DFT results

α-cristobalite SiO2(101) with a single-silanol density of 4.9 nm⁻², reaction O-AlEt2* + N2O → O-AlEt(OEt)* + N2 (oxidant's insertion; following O-H* + AlEt3 → O-AlEt2* + C2H6; the grafted Al is bonded to one O and one OH of the surface), simulation cell of area 1.63 nm² by transition-state theory on HSE06-D3(BJ)//r²SCAN+rVV10 (remark: not checked against measurements) → decadic logarithm of the unimolecular rate constant (s⁻¹) for reaction of the adsorbed complex at 300 °C -3.4, decadic logarithm of the unimolecular rate constant (s⁻¹) for reaction of the adsorbed complex at 400 °C -1.1
hydroxylated rutile SnO2(110), with 4.7 terminal OH and 4.7 bridging OH per nm², reaction OH* + HCOOH → O2CH* + H2O (surface group's replacement), 1.29 nm² cell by transition-state theory on HSE06-D3(BJ)//r²SCAN+rVV10 (remark: not checked against measurements; sensitive to the slab's thickness) → log k (base 10, s⁻¹) referenced to the adsorbed state, T = 300 °C 2.1, log k (base 10, s⁻¹) referenced to the adsorbed state, T = 400 °C 3.6
hydroxylated monoclinic HfO2(-111), with 2.3 terminal OH and 2.3 bridging OH per nm², reaction O-H* + W(NtBu)2(NMe2)2 → O-W(NtBu)2(NMe2)* + HNMe2 (first ligand exchange), 1.31 nm² cell by transition-state theory on r²SCAN+rVV10 (remark: this method missed its lab check on barriers; a lower path may exist; the products lie above the transition state) → log k (base 10, s⁻¹) referenced to the adsorbed state, T = 100 °C 11.3, log k (base 10, s⁻¹) referenced to the adsorbed state, T = 200 °C 11.6, log k (base 10, s⁻¹) referenced to the adsorbed state, T = 300 °C 11.8, log k (base 10, s⁻¹) referenced to the adsorbed state, T = 400 °C 11.9
β-Si3N4(0001) terminated with 6.0 NH2 and 6.0 NH groups per nm², reaction Si-N-H* + AlCl3 → Si-N-AlCl2* + HCl (next cycle's ligand exchange; following N-H* + SiCl4 → N-SiCl3* + HCl and then N-SiCl3* + NH3 → N-SiCl2(NH2)* + HCl and then N-SiCl2(NH2)* + NH3 → N-SiCl(NH2)2* + HCl and then N-SiCl(NH2)2* + NH3 → N-Si(NH2)3* + HCl; the grafted Si is bonded to one NH of the surface), simulation cell of area 1.50 nm² by transition-state theory on rev-vdW-DF2//r²SCAN+rVV10 (remark: r2SCAN+rVV10 missed its lab check on barriers; the products lie above the transition state) → decadic logarithm of the unimolecular rate constant (s⁻¹) for reaction of the adsorbed complex at 100 °C 2.1, decadic logarithm of the unimolecular rate constant (s⁻¹) for reaction of the adsorbed complex at 200 °C 4.2, decadic logarithm of the unimolecular rate constant (s⁻¹) for reaction of the adsorbed complex at 300 °C 5.6, decadic logarithm of the unimolecular rate constant (s⁻¹) for reaction of the adsorbed complex at 400 °C 6.6
Ge(111), with one H on each top Ge atom, etch step (*Ge)GeHCl2 + HF(g) + H2O(g) → *GeH + GeHCl2F(g) + H2O(g) (HF breaking the last Ge-Ge back bond, with H2O as the proton's relay), 1.25 nm² cell by transition-state theory on RPBE//r²SCAN+rVV10 (remark: r2SCAN+rVV10 missed its lab check on barriers; a lower path may exist; this method's largest rise lies between other states) → decadic logarithm of the barrier-crossing rate constant in s⁻¹ from the adsorbed state at 25 °C -19.4, decadic logarithm of the barrier-crossing rate constant in s⁻¹ from the adsorbed state at 250 °C -6.3
Si(001)-2×1 surface terminated by a top layer of Ge, otherwise free of adsorbates, reaction SnH2* → SnH* + H* (decomposition of an adsorbed fragment; the group's H moves to a surface Ge atom that is two bonds from its site) bridging the two atoms of one dimer (Ge and Ge), simulation cell of area 2.36 nm² by transition-state theory on rev-vdW-DF2//r²SCAN+rVV10 (remark: r2SCAN+rVV10 missed its lab check on barriers) → log₁₀ k at 400 °C (barrier crossing, k in s⁻¹) 10.0, log₁₀ k at 600 °C (barrier crossing, k in s⁻¹) 10.5, log₁₀ k at 800 °C (barrier crossing, k in s⁻¹) 10.9, log₁₀ k at 1000 °C (barrier crossing, k in s⁻¹) 11.2
clean GaAs(001) with the c(4×4)β reconstruction, reaction AsH2C(CH3)3(g) → AsHC(CH3)3* + H* (dissociative adsorption) at the two atoms of one dimer (bare As and bare As), central member of a block of dimers, supercell area 1.28 nm² by transition-state theory on rev-vdW-DF2//r²SCAN+rVV10 (remark: r2SCAN+rVV10 missed its lab check on barriers) → log k (base 10, s⁻¹) referenced to the adsorbed state, T = 400 °C 1.4, log k (base 10, s⁻¹) referenced to the adsorbed state, T = 550 °C 3.4, log k (base 10, s⁻¹) referenced to the adsorbed state, T = 700 °C 4.9
LaF3 (0001), ligand transfer F* + ZrCl4 → Cl* + ZrFCl3, which hands Cl to a top La atom (originally bonded to 9 F), cell area 1.33 nm² by transition-state theory on rev-vdW-DF2//r²SCAN+rVV10 (remark: r2SCAN+rVV10 missed its lab check on barriers; a higher saddle may lie on the way; a lower path may exist; the products lie above the transition state) → common logarithm of the elementary-step rate constant in s⁻¹ at 150 °C, referenced to the adsorbed state 6.5, common logarithm of the elementary-step rate constant in s⁻¹ at 250 °C, referenced to the adsorbed state 7.6, common logarithm of the elementary-step rate constant in s⁻¹ at 350 °C, referenced to the adsorbed state 8.4
otherwise clean Si(001)-2×1 under +1.5% in-plane strain, reaction SiH2Cl* → SiH2* + Cl* (decomposition of an adsorbed fragment; the group's Cl moves to a surface Si atom that is three or more bonds from its site, and its Si atom bonds to a surface Si atom that is two bonds from its site) at the two atoms of one dimer (Si-SiH2Cl and Si-Cl), surface supercell of 2.44 nm² by transition-state theory on RPBE//r²SCAN+rVV10 (remark: r2SCAN+rVV10 missed its lab check on barriers; a state with two lone dangling bonds may have a lower, spin-polarized form; the reference surface relaxed to a lower form) → log10 k (k in s⁻¹) at 400 °C 6.3, log10 k (k in s⁻¹) at 600 °C 7.6, log10 k (k in s⁻¹) at 800 °C 8.4, log10 k (k in s⁻¹) at 1000 °C 9.0
H-covered AlN(0001), reaction N2H4(g) + H* → N2H3* + H2(g) (exchange with a surface group; the molecule's H atom bonds to the surface group's H atom, and the rest of the molecule stays on the surface) at a surface Al atom, H on three of every four top atoms, 1.00 nm² cell by transition-state theory on r²SCAN+rVV10 (remark: not checked against measurements) → decadic logarithm of the unimolecular rate constant (s⁻¹) for reaction of the adsorbed complex at 1100 °C 11.5, decadic logarithm of the unimolecular rate constant (s⁻¹) for reaction of the adsorbed complex at 1350 °C 11.7, decadic logarithm of the unimolecular rate constant (s⁻¹) for reaction of the adsorbed complex at 1600 °C 12.0
clean nickel (111) surface, reaction MoCl5 → MoCl4* + Cl* (dissociative adsorption), surface supercell of 0.83 nm² by transition-state theory on RPBE//r²SCAN+rVV10 (remark: r2SCAN+rVV10 missed its lab check on barriers) → log k (base 10, s⁻¹) referenced to the adsorbed state, T = 100 °C 11.3, log k (base 10, s⁻¹) referenced to the adsorbed state, T = 200 °C 11.5, log k (base 10, s⁻¹) referenced to the adsorbed state, T = 300 °C 11.7, log k (base 10, s⁻¹) referenced to the adsorbed state, T = 400 °C 11.8
hydroxylated bixbyite In2O3(111) (3.4 bridging OH nm⁻²), reaction O-H* + AlCl3 → O-AlCl2* + HCl (first ligand exchange), surface supercell of 1.78 nm² by transition-state theory on ωB97M-V//r²SCAN+rVV10 (remark: r2SCAN+rVV10 missed its lab check on barriers; the products lie above the transition state; the saddle may be that of another motion) → log k (base 10, s⁻¹) referenced to the adsorbed state, T = 100 °C -2.3, log k (base 10, s⁻¹) referenced to the adsorbed state, T = 200 °C 0.9, log k (base 10, s⁻¹) referenced to the adsorbed state, T = 300 °C 3.1, log k (base 10, s⁻¹) referenced to the adsorbed state, T = 400 °C 4.6
non-crystalline InGaZnO4 bearing 6.9 surface OH groups per nm², reaction O-H* + ZrCl4 → O-ZrCl3* + HCl (first ligand exchange), simulation cell of area 1.16 nm² by transition-state theory on r²SCAN+rVV10 (remark: this method missed its lab check on barriers; a higher saddle may lie on the way; one patch of a glass that a learned potential made; other bonds change too; the products lie above the transition state) → decadic logarithm of the unimolecular rate constant (s⁻¹) for reaction of the adsorbed complex at 100 °C -3.2, decadic logarithm of the unimolecular rate constant (s⁻¹) for reaction of the adsorbed complex at 200 °C 0.3, decadic logarithm of the unimolecular rate constant (s⁻¹) for reaction of the adsorbed complex at 300 °C 2.6, decadic logarithm of the unimolecular rate constant (s⁻¹) for reaction of the adsorbed complex at 400 °C 4.2
InP (110) surface, otherwise clean, reaction C2H5* + H* → C2H6(g) (recombinative desorption) at two top atoms that face each other across a trough (In-C2H5 and P-H), surface supercell of 1.47 nm² by transition-state theory on rev-vdW-DF2//r²SCAN+rVV10 (remark: r2SCAN+rVV10 missed its lab check on barriers) → log10 k (k in s⁻¹) at 400 °C 5.9, log10 k (k in s⁻¹) at 550 °C 7.1, log10 k (k in s⁻¹) at 700 °C 8.0
unpassivated clean InN(10-10) surface, reaction GeH4(g) → GeH3* + H* (dissociative adsorption; GeH3 goes to the In atom and H to the N atom) at two bonded surface atoms (bare In and bare N), surface supercell of 1.61 nm² by transition-state theory on HSE06-D3(BJ)//r²SCAN+rVV10 (remark: r2SCAN+rVV10 missed its lab check on barriers; the saddle may be that of another motion) → log10(k/s⁻¹) from an intermediate at 400 °C 2.8, log10(k/s⁻¹) from an intermediate at 550 °C 4.6, log10(k/s⁻¹) from an intermediate at 700 °C 5.9
Ru(10-10) with 6.5 Cl per nm² on its terrace, etch step *RuCl3 + *Cl → RuCl4(g) (the Ru is an adatom, and takes Cl from the terrace), 0.92 nm² cell by transition-state theory on rev-vdW-DF2//r²SCAN+rVV10 (remark: not checked against measurements; its electronic state is in doubt; r2SCAN+rVV10's magnetism here may be an artefact; the products lie above the transition state) → log10 k for crossing the barrier at 25 °C (k in s⁻¹) 4.1, log10 k for crossing the barrier at 250 °C (k in s⁻¹) 7.6, log10 k for crossing the barrier at 600 °C (k in s⁻¹) 9.5